First-principles data

formula & space group & system & method & remark & result \\
\hline
tetragonal Ta₇Nb & I4/mmm & (100) surface, 7.0 Å thick & HSE & doubtful & N(E) within ~0.2 eV of E_F 0.958 states/eV per atom \\
monoclinic cadmium diarsenide & P2₁/c & (001) surface, 4.1 Å thick & HSEsol & - & valence band maximum below the vacuum level 5.50 eV \\
rhombohedral hafnium diselenide & R3̄m & two-dimensional crystal, 2 monolayers & HSE06+D3 & - & average nearest-neighbour interatomic distance 2.662 angstrom; vertical distance between the top and bottom atoms 9.649 angstrom; average interlayer spacing 6.534 angstrom \\
IrIn₂ & - & slab model of the (110) surface, ca. 9 Å thick, outermost indium exchanged for tin & rMS-RPBEl & - & E_vac − E_F 4.36 eV \\
LaZn₂GaAl & - & slab model of the (100) surface, ~10 Å thick ({100} of the parent tetragonal lattice), outermost Al replaced by In & GGA-PBEsol & doubtful & N(E) within ~0.2 eV of E_F 0.591 states/eV per atom \\
hexagonal Sc₆IrAs₂ & P6̄2m & - & GGA-PBEsol & - & bulk elastic modulus 94 GPa \\
triclinic Sc₁₅BiTe₄Se₄ & P1 & - & GGA-PBEsol & - & a-axis length 8.229 angstrom; b-axis lattice constant 8.336 angstrom; unit-cell edge length c 8.666 angstrom \\
trigonal TiV₃In₂C₂ & P3m1 & In_Ti⁰, 32 atoms/cell & r²SCAN & - & average outward displacement of the defect's nearest neighbors 0.100 angstrom; max. displacement of host atoms 0.112 angstrom \\